According to r2SCAN meta-GGA, PrY3S6 in P21/m has a nearest neighbours (Y–S) of 2.66 Å and a nearest neighbours (Pr–S) of 2.92 Å.
At the r2SCAN meta-GGA level, MgCr2S4 in Fd-3m shows a nearest neighbours (Cr–S) of 2.42 Å and a nearest neighbours (Mg–S) of 2.43 Å.
According to r2SCAN+U, InSnMoO$_{6}$ in P4$_{2}$nm, No. 102 has a nearest neighbours (Mo–O) of 1.93 Å, a nearest neighbours (Sn–O) of 2.03 Å and a nearest neighbours (In–O) of 2.11 Å.
According to r2SCAN+rVV10, trigonal Ge$_{2}$Sb$_{2}$Te$_{5}$ has a nearest neighbours (Ge–Te) of 2.96 Å and a nearest neighbours (Sb–Te) of 2.99 Å.